Calculations on BiMnO5P [P2_1/c, #14] with r2SCAN+U and HSE06 yield a position of the strongest infrared absorption band of 1009 cm^-1, an absolute infrared intensity of the most intense band of 839 km/mol, a sum of IR intensities of 6475 km/mol and a highest polar LO phonon frequency of 1112 cm^-1.